DD-RSH-CAM gives a substitutional Ba impurity at the Al site in wurtzite AlN in P6₃mc, no. 186 a distance from the Ba atom to its nearest neighbour, N (charge -1) of 2.39 Å and a displacement of the Ba atom from the lattice site (charge -1) of 0.13 Å.
DD-RSH-CAM predicts that a substitutional Ba impurity at the Sc site in ScAl₇N₈ in Cm, no. 8 (an ordered alloy) has a distance from the Ba atom to its nearest neighbour, N (charge +2) of 2.34 Å, a displacement of the Ba atom from the lattice site (charge +2) of 0.04 Å, a distance from the Ba atom to its nearest neighbour, N (charge +1) of 2.34 Å, a displacement of the Ba atom from the lattice site (charge +1) of 0.20 Å, a distance from the Ba atom to its nearest neighbour, N (charge 0) of 2.33 Å and a displacement of the Ba atom from the lattice site (charge 0) of 0.23 Å.
DFT (r2SCAN) gives a substitutional Ba impurity at the Ga site in hexagonal GaN (remark: this charge state isn't settled) a distance from the Ba atom to its nearest neighbour, N (charge +1) of 2.39 Å and a displacement of the Ba atom from the lattice site (charge +1) of 0.16 Å.
r2SCAN+rVV10 predicts that Ba on B's site in h-BN in P63/mmc (remark: this charge state isn't settled) has a distance from the Ba atom to its nearest neighbour, N (charge +1) of 2.55 Å and a displacement of the Ba atom from the lattice site (charge +1) of 1.39 Å.
hybrid DFT (HSE06) predicts that a substitutional Ba impurity at the Si site in beta-Si₃N₄ in P6₃/m, no. 176 has a distance from the Ba atom to its nearest neighbour, N (charge -1) of 2.44 Å, a displacement of the Ba atom from the lattice site (charge -1) of 2.27 Å, a distance from the Ba atom to its nearest neighbour, N (charge -2) of 2.42 Å and a displacement of the Ba atom from the lattice site (charge -2) of 2.26 Å.